Simulation summary

MACE-MPA-0 (machine-learned potential) run on tetragonal Ag2O2PtSe2Sr2 (I4/mmm) (remark: doubtful: it relaxed to a cell whose proportions differ from the given one's by over 8%) finished: polycrystalline shear modulus in the Voigt-Reuss-Hill approximation = 18.69 GPa, Young's modulus E in the Hill approximation = 51.26 GPa, stiffness matrix element C11 = 111.3 GPa, stiffness matrix element C12 = 82.24 GPa, stiffness matrix element C13 = 56.01 GPa, stiffness matrix element C33 = 58.13 GPa